Calculated properties

UPdGa in P-62m by DFT (r2SCAN) => states at Fermi level with spin-orbit coupling 0.94 per eV per atom
rhombohedral Fe₆Ta₇ in R-3m, rhombohedral by r2SCAN + SOC => orbital moments (spins along c, Fe) 0.036 μB, orbital moments (spins along a, Fe) 0.066 μB
EuMgPd in Pnma by DFT (r2SCAN) => magnetic moment 2.37 μB per atom
monoclinic WMnLaKO₆ in P2₁, monoclinic by r2SCAN+U => sizes of spin moments (with spin-orbit coupling, Mn) 4.18 μB
monoclinic C₁₆H₁₀O₅ in Pc, monoclinic by r2SCAN+rVV10 => electron density of states mass 3.3 m_e, effective density of conduction states at 300 K 1.5e+20 per cm³, distance to the next conduction band 0.00 eV, hole mass 2.7 m_e, hole density of states mass 3.8 m_e, effective density of valence states at 300 K 1.8e+20 per cm³
TlCu3Se2 in C2/m by DFT (r2SCAN) => shear modulus 16.3 GPa, Young's modulus 43.7 GPa, Poisson ratio 0.34, density 7.78 g/cm³, hydrostatic bulk modulus 44.9 GPa, universal anisotropy index 1.1
hexagonal AlYCa in P6₃/mmc, hexagonal by DFT (r2SCAN) => field gradient Vzz (Ca) 0.32 ×10²¹ V/m², field gradient's asymmetry (Ca) 0.00, quadrupole coupling size (Ca) 0.313 MHz, highest NQR line (Ca) 0.067 MHz, field gradient Vzz (Y) -1.62 ×10²¹ V/m², field gradient's asymmetry (Y) 0.00
monoclinic Np₂CsO₇ in P2/m, monoclinic by DFT (r2SCAN) => electron density of states mass 32 m_e, effective density of conduction states at 300 K 4.6e+21 per cm³, distance to the next conduction band of its spin 0.81 eV, hole density of states mass 34 m_e, effective density of valence states at 300 K 4.9e+21 per cm³, distance to the next valence band of its spin 0.46 eV
Ti3WIr2 in P4/mmm by DFT (r2SCAN) => absorption of a small sphere in water (400 to 700 nm) 11 μm²/μm³, absorption of a small sphere in water (700 to 1350 nm) 3.1 μm²/μm³
trigonal Au₂Mn₄CN in P-3m1, trigonal by DFT (r2SCAN) => states at the Fermi level 0.33 per eV per atom
monoclinic TaSe₂ in Pm, monoclinic by r2SCAN+rVV10 => electron effective mass 1.60 electron masses
AlSAt in Pca21 by r2SCAN+rVV10 => nearest neighbours (Al–S) 2.29 Å, nearest neighbours (Al–At) 2.57 Å
tetragonal InRuEr₂ in P4/mmm, tetragonal by DFT (r2SCAN) => electrons per atom (filled shells, Er 5d) 2.1, band centre from the Fermi level (filled shells, Er 5d) -2.04 eV, electrons per atom (filled shells, Ru 4d) 7.4, band centre from the Fermi level (filled shells, Ru 4d) -1.89 eV, electrons per atom (filled shells, In 5s) 1.1, band centre from the Fermi level (filled shells, In 5s) -5.69 eV
ThCoSiC in P4/nmm by DFT (r2SCAN) => interband ε2 (3 eV) 9.6, interband ε2 (5 eV) 7.6
orthorhombic Zn₅CuNi₆ in Immm, orthorhombic by DFT (r2SCAN) => width of hyperbolic range 0.00 eV, mean interband ε2 from 800 to 2500 nm 25
Ba2PdO3 in Immm by hybrid DFT (HSE06) => calculated least direct gap 2.13 eV, calculated band gap with spin-orbit coupling 1.69 eV
Na2PbUS4 in P2/m by r2SCAN shifted to the HSE06 gap => refractive index at long wavelengths 2.34, electronic permittivity 5.47, refractive index at 589 nm 2.47, birefringence at long wavelengths 0.210, birefringence at 589 nm 0.290, onset of direct absorption at 1 per μm 2.56 eV
LaSn3S6 in P21/m by r2SCAN+rVV10 => states at Fermi level with spin-orbit coupling 0.39 per eV per atom
triclinic C₈H₂₀NiO₈ in P-1, triclinic by r2SCAN+rVV10 => electron mass (along a) 36 m_e
orthorhombic Al₅Pt₃Ba in Cmcm, orthorhombic by DFT (r2SCAN) => states at the Fermi level 0.37 per eV per atom
Cs5AgPoO2 in P4/mmm by r2SCAN+rVV10 shifted to the HSE06 gap => refractive index at long wavelengths 1.93, electronic permittivity 3.74, refractive index at 589 nm 2.04, birefringence at long wavelengths 0.075, birefringence at 589 nm 0.110, onset of direct absorption at 1 per μm 2.82 eV
RbK2TlI4 in P2/m by r2SCAN+rVV10 => distance to the next valence band 0.42 eV
hexagonal Al₃FeSc₃Ge₂ in P-62m, hexagonal by DFT (r2SCAN) => mean Bader basin volume (Sc) 11.5 Å³, mean Bader basin volume (Fe) 27.6 Å³, mean Bader basin volume (Al) 10.9 Å³, mean Bader basin volume (Ge) 29.2 Å³
monoclinic Rb₂H₂Te in C2/c, monoclinic by r2SCAN+rVV10 => calculated band gap 3.54 eV